We ran r2SCAN+D4 on monoclinic P$_4$S$_6$ in P2$_1$/m, monoclinic and found that its magnetic moment per atom is 0.00 μ_B/atom.